Simulation summary

r²SCAN+rVV10 predicts that hexagonal ReSeTe (No. 187) has a DOS within ~0.2 eV of EF of 0.669 states/eV per atom, a spin polarization ratio near the Fermi energy of 40.30 % and a largest local spin magnetic moment μ_spin of 0.891 μ_B.